Calculated properties

| crystal | case | method | remark | tin-119 hyperfine tensor eigenvalue with the smallest absolute value [MHz] | ¹¹⁹Sn HFC tensor principal value (second largest in magnitude) [MHz] | principal ¹¹⁹Sn hyperfine coupling constant of largest magnitude [MHz] |
|---|---|---|---|---|---|---|
| rutile SnO₂ | vacancy-H pair (V_{Sn}–Hᵢ), charge -2, spin 1/2, about C1 symmetry, nucleus: Sn with 6 O at 2.02 to 2.07 Å, 2.07 Å from the atom with the most spin | hybrid DFT (HSE06) | the isotropic part lacks core polarization | 223 | 231 | 244 |